First-principles data

r2SCAN+rVV10 predicts that a 5-layer stack of BN in Ab Bc Ca Bc Ca stacking (stacking order: bottom → top, anions: uppercase) (remark: not checked against measurements) has an interlayer binding energy (per interface) of 21.53 meV/Å².
r2SCAN+rVV10 predicts that a bilayer of MoSSe (Se-Mo-S from the bottom) on MoSe2 sliding from AbA BcB to AbA CaC stacking (sites labeled bottom to top, uppercase for anions and lowercase for cations, strained to the same lattice parameter) (remark: not checked against measurements) has an interlayer binding energy (in AbA CaC stacking) of 21.16 meV/Å², a sliding barrier (out of AbA CaC stacking) of 14.33 meV per unit cell, a sliding barrier per area (out of AbA CaC stacking) of 1.550 meV/Å², a sliding barrier (out of AbA BcB stacking) of 13.82 meV per unit cell and a peak interlayer shear stress (out of AbA CaC stacking) of 412 MPa.
rev-vdW-DF2 gives monolayer GaSe-type GaTe on a polar monolayer of α-In2Se3 (1×1 on 1×1 cells, the polar layer strained to fit, the polar layer's dipole towards GaSe-type GaTe, which lies on its fourfold side) (remark: not checked against measurements) an interlayer binding energy of 16.52 meV/Å², an interlayer spacing between the facing atomic planes of 3.120 Å and an electrostatic potential step (vacuum above minus below) of 1.287 V.
r2SCAN+rVV10 gives AbA/CaC/AcA/CaC/AbA-stacked 5-layer MoS2 (stacking order: bottom → top, anions: uppercase) (remark: not checked against measurements) an interlayer binding energy (per interface) of 22.24 meV/Å², an electrostatic potential step (vacuum above minus below) of 0.0 mV and an out-of-plane 2D polarization (positive upward) of 0.000 pC/m.
LDA predicts that an α-In2Se3 homobilayer (both tetrahedrally coordinated sides at the interface) switching from AcBbA BcCaB to AcBbA CaAbC by interlayer sliding (-2% in-plane biaxial strain, sites labeled bottom to top, uppercase for anions and lowercase for cations) (remark: not checked against measurements; a layer's own planes slip at some shifts, so it may keep its form only by symmetry; the LDA lacks long-range dispersion) has an interlayer binding energy of 9.82 meV/Å².
optB86b-vdW predicts that a parallel bilayer of PtS2 on H-MoTe2 sliding from AbA BcA to AbA CaB stacking (sites lettered from the bottom, anions in capitals, strained to a common lattice) (remark: not checked against measurements; sensitive to the choice of valence shells) has an interlayer binding energy (in AbA BcA stacking) of 25.67 meV/Å², a sliding barrier (out of AbA BcA stacking) of 37.42 meV per unit cell, a sliding barrier per area (out of AbA BcA stacking) of 3.465 meV/Å², a sliding barrier (out of AbA CaB stacking) of 15.00 meV per unit cell and a peak interlayer shear stress (out of AbA BcA stacking) of 793 MPa.
optB86b-vdW predicts that a vertical stack of monolayer BN (top) and polar monolayer CuInP2Se6 (bottom) (polar layer strained into a √7×√7 on 1×1 coincidence cell at 19° rotation, its side without copper facing BN and its dipole pointing the opposite way) (remark: not checked against measurements) has an interlayer binding energy of 18.24 meV/Å², an interlayer spacing between the facing atomic planes of 3.440 Å and an electrostatic potential step (vacuum above minus below) of -0.142 V.
optB86b-vdW gives polar α-In2Se3-type monolayer In2S3 covered with a monolayer of ZrSe2 (1×1/1×1 stack, matching strain applied to the polar layer, its 6-fold side facing ZrSe2 and its polarization P pointing away) (remark: not checked against measurements; rough, as the gap is nearly or fully closed) an interlayer binding energy of 22.01 meV/Å² and an interlayer spacing between the facing atomic planes of 2.930 Å.
LDA predicts that multilayer WS2 with 4 layers in AbA–BcB–CbC–BcB registry (stacking order: bottom → top, anions: uppercase) (remark: not checked against measurements; the LDA lacks long-range dispersion) has an interlayer binding energy (per interface) of 12.49 meV/Å².
LDA predicts that a 4-layer stack of InSe in AbbA BccB AbbA BaaB stacking (stacking order: bottom → top, anions: uppercase) (remark: not checked against measurements; the LDA lacks long-range dispersion) has an interlayer binding energy (per interface) of 10.08 meV/Å².
optB86b-vdW gives a bilayer of WSSe (S-W-Se from the bottom) on MoSe2 sliding from AbA BaB to AbA CbC stacking (sites labeled bottom to top, uppercase for anions and lowercase for cations, strained to the same lattice parameter) (remark: not checked against measurements; sensitive to the choice of valence shells) an interlayer binding energy (in AbA BaB stacking) of 25.00 meV/Å², a sliding barrier (out of AbA BaB stacking) of 22.79 meV per unit cell, a sliding barrier per area (out of AbA BaB stacking) of 2.477 meV/Å², a sliding barrier (out of AbA CbC stacking) of 5.97 meV per unit cell and a peak interlayer shear stress (out of AbA BaB stacking) of 547 MPa.
r2SCAN+rVV10 predicts that a 5-layer stack of WSe2 in AbA BcB CbC BaB AbA stacking (sites lettered from the bottom, anions in capitals) (remark: not checked against measurements) has an interlayer binding energy (per interface) of 22.21 meV/Å², an electrostatic potential step (vacuum above minus below) of -96.3 mV and an out-of-plane 2D polarization (positive upward) of -0.853 pC/m.